Compound & System & Theory & Remark & d(Si–C) [Å] & r(Si_ads–Ru_surf) [Å] & r(Si_ads–Al_surf) [Å] & Vertical offset Δz from the highest non-H atom of the pre-adsorption surface [Å] \\
\hline
pristine RuAl(110) & Si atom (in CH3Si; bonded to C, and to 2 Ru and Al of the surface) of reacted SiMeCl3 (split into CH3Si (on Al and Ru) and 3 × Cl (on Al and Ru)), coverage 1.00 × 10¹⁴ cm⁻² & r2SCAN+rVV10 & other products may be lower & 1.86 & 2.26 & 2.65 & 1.8 \\